Calculations on PtCo2Cu2Al5 in C2/m with PBEsol yield a heat of formation of -0.50 eV per atom.
Calculations on As2 B3 Ga1 N2 in Pmm2 with EV93 (remark: doubtful) yield an average high-frequency dielectric constant of 13.88 and a directionally averaged long-wavelength refractive index of 3.725.
Calculations on Al3 As1 N2 in Cmc21 with PBEsol yield a directionally averaged hole effective mass (harmonic mean) of 0.875 mₑ.
Calculations on Ag2 Ca1 Cl4 in C2/m with PBEsol yield a vt (polycrystal) of 1.366 km/s and a Debye temperature from elastic wave velocities of 156.7 K.
Calculations on Ta4FeP in P4/mcc (-1.2% biaxial strain in the (001) plane) with PBEsol yield a calculated VBM–CBM gap of 0.00 eV.
Calculations on Ge1 O4 Si1 in Fdd2 (uniaxial [001] strain of +1.5%) with r²SCAN0 yield a calculated VBM–CBM gap of 7.53 eV.
With PBEsol+DMFT, we obtain for CrCu3 in I4/mmm (on the lattice of CrAl3) a maximum dynamically screened moment of a d shell in the paramagnetic state of 4.408 μ_B and a largest instantaneous d-shell magnetic moment of 4.480 μ_B.
With PET-MAD-S 1.6 (machine-learned potential), we obtain for Cl4 Cs2 I2 W1 in I4/mmm a bulk modulus K of 12 GPa.
Calculations on Cu2 Mn1 Pt1 in P4/mmm with HSE06 yield a magnetic moment per atom of 1.19 μ_B/atom.
Calculations on Fe7 Pd9 in I4/mmm (+1% biaxial (110) strain at constant perpendicular cell length) with PBEsol (remark: not the ground state) yield a mean nearest-neighbour (NN) spacing of 2.612 Å, a minimum first-shell distance around Pd of 2.592 Å and a d_max from Pd to its first coordination shell of 2.796 Å.
With rev-vdW-DF2, we obtain for C3ClN in P21/m (at 3 GPa) a cell volume per atom of 14.4 Å^3/atom.
With rVV10, we obtain for C10H10Br2N2Pd in C2/m (-3% biaxial (100) strain at constant perpendicular cell length) (remark: doubtful) a me* of 1.63 mₑ.